| crystal | symmetry | functional | result |
|---|---|---|---|
| Y4TiO4Se4 | C2/m | r2SCAN | elastic constant (C11) 120 GPa; elastic constant (C12) 46.2 GPa; elastic constant (C13) 55.9 GPa; elastic constant (C22) 184 GPa; elastic constant (C23) 41.1 GPa; elastic constant (C33) 148 GPa |
| Ti4SnSiN2 | P-6m2 | r2SCAN | elastic constant (C11) 260 GPa; elastic constant (C12) 105 GPa; elastic constant (C13) 128 GPa; elastic constant (C33) 308 GPa; elastic constant (C44) 123 GPa |
| CaLaCuSe2S | Cmcm | r2SCAN | elastic constant (C11) 116 GPa; elastic constant (C12) 34.3 GPa; elastic constant (C13) 25.9 GPa; elastic constant (C22) 76.8 GPa; elastic constant (C23) 38.2 GPa; elastic constant (C33) 90.7 GPa |
| Th7Ir3 | P63mc | r2SCAN | elastic constant (C11) 127 GPa; elastic constant (C12) 68.8 GPa; elastic constant (C13) 55.1 GPa; elastic constant (C33) 110 GPa; elastic constant (C44) 24.2 GPa |
| BiSF | Pnma | r²SCAN+rVV10 | elastic constant (C44) 33.7 GPa; elastic constant (C55) 42.5 GPa; elastic constant (C66) 55.5 GPa |
| Ag3PdSc3O8 | C2/m | r2SCAN | elastic constant (C44) 8.1 GPa; elastic constant (C55) 7.2 GPa; elastic constant (C66) 67.7 GPa; elastic constant (C15) -9.4 GPa; elastic constant (C25) -6.3 GPa; elastic constant (C35) -24.1 GPa |
| Ba2Pt4ZnGa3 | P-4m2 | r2SCAN | elastic constant (C11) 135 GPa; elastic constant (C12) 55.6 GPa; elastic constant (C13) 83.4 GPa; elastic constant (C33) 121 GPa; elastic constant (C44) 32.9 GPa; elastic constant (C66) 3.4 GPa |
| PbV2(P2O7)2 | P-1 | r²SCAN+U | elastic constant (C11) 151 GPa; elastic constant (C12) 54.7 GPa; elastic constant (C13) 50.5 GPa; elastic constant (C22) 188 GPa; elastic constant (C23) 57.6 GPa; elastic constant (C33) 121 GPa |
| AuInTe2 | P-4m2 | r²SCAN+rVV10 | elastic constant (C11) 74.0 GPa; elastic constant (C12) 30.4 GPa; elastic constant (C13) 45.2 GPa; elastic constant (C33) 63.9 GPa; elastic constant (C44) 19.7 GPa; elastic constant (C66) 8.6 GPa |
| LaY2ScS6 | R3 | r²SCAN+rVV10 | elastic constant (C11) 112 GPa; elastic constant (C12) 66.9 GPa; elastic constant (C13) 52.3 GPa; elastic constant (C33) 91.5 GPa; elastic constant (C44) 29.7 GPa; elastic constant (C14) -2.8 GPa |
| LaScPd2 | P4/mmm | r2SCAN | elastic constant (C11) 114 GPa; elastic constant (C12) 70.4 GPa; elastic constant (C13) 78.6 GPa; elastic constant (C33) 149 GPa; elastic constant (C44) 16.2 GPa; elastic constant (C66) 34.0 GPa |
| C4H2KN5O6 | P21/c | r²SCAN+rVV10 | elastic constant (C11) 78.0 GPa; elastic constant (C12) 11.0 GPa; elastic constant (C13) 20.9 GPa; elastic constant (C22) 19.9 GPa; elastic constant (C23) 17.5 GPa; elastic constant (C33) 36.4 GPa |
| BaPdTeO6 | P312 | r2SCAN | elastic constant (C11) 194 GPa; elastic constant (C12) 97.2 GPa; elastic constant (C13) 58.8 GPa; elastic constant (C33) 123 GPa; elastic constant (C44) 36.6 GPa; elastic constant (C15) -14.3 GPa |
| La3Rh2Ir7 | R-3m | r2SCAN | elastic constant (C11) 289 GPa; elastic constant (C12) 168 GPa; elastic constant (C13) 131 GPa; elastic constant (C33) 328 GPa; elastic constant (C44) 51.2 GPa; elastic constant (C14) 17.1 GPa |
| Co2Ti3W(PO4)6 | R3 | r²SCAN+U | elastic constant (C15) 3.8 GPa |
| monoclinic KCrF3 | - | r²SCAN+U | elastic constant (C44) 13.8 GPa; elastic constant (C55) 19.5 GPa; elastic constant (C66) 15.0 GPa; elastic constant (C15) -6.9 GPa; elastic constant (C25) -0.7 GPa; elastic constant (C35) 2.4 GPa |
| Zn3TeO6 | R-3 | r2SCAN | elastic constant (C11) 214 GPa; elastic constant (C12) 122 GPa; elastic constant (C13) 97.6 GPa; elastic constant (C33) 186 GPa; elastic constant (C44) 60.1 GPa; elastic constant (C14) -13.7 GPa |
| Ti4CSb2N | P-3m1 | r2SCAN | elastic constant (C11) 219 GPa; elastic constant (C12) 152 GPa; elastic constant (C13) 93.5 GPa; elastic constant (C33) 260 GPa; elastic constant (C44) 99.8 GPa; elastic constant (C14) 0.1 GPa |
| K2LiGaBi2 | Ibam | r²SCAN+rVV10 | elastic constant (C11) 44.6 GPa; elastic constant (C12) 14.9 GPa; elastic constant (C13) 7.8 GPa; elastic constant (C22) 33.1 GPa; elastic constant (C23) 12.3 GPa; elastic constant (C33) 44.3 GPa |
| Sr3RuO6 | P1 | r2SCAN | elastic constant (C24) -2.8 GPa; elastic constant (C25) 1.1 GPa; elastic constant (C26) 2.5 GPa; elastic constant (C34) -8.8 GPa; elastic constant (C35) 3.7 GPa; elastic constant (C36) 1.1 GPa |
| C5H12Cl2N4OZn | P-1 | r²SCAN+rVV10 | elastic constant (C24) 3.9 GPa; elastic constant (C25) 0.0 GPa; elastic constant (C26) 7.5 GPa; elastic constant (C34) -3.2 GPa; elastic constant (C35) -1.9 GPa; elastic constant (C36) 1.1 GPa |
| Y8AgGe5 | I-4 | r2SCAN | elastic constant (C11) 131 GPa; elastic constant (C12) 41.6 GPa; elastic constant (C13) 34.2 GPa; elastic constant (C33) 143 GPa; elastic constant (C44) 30.9 GPa; elastic constant (C66) 16.9 GPa |
| C10H15N3O8 | P1 | r²SCAN+rVV10 | elastic constant (C24) -3.3 GPa; elastic constant (C25) -7.4 GPa; elastic constant (C26) 13.2 GPa; elastic constant (C34) 1.8 GPa; elastic constant (C35) -8.1 GPa; elastic constant (C36) -1.1 GPa |
| C8H18Cd2Cl4N2O6 | P2_1/c | r²SCAN+rVV10 | elastic constant (C46) 3.8 GPa |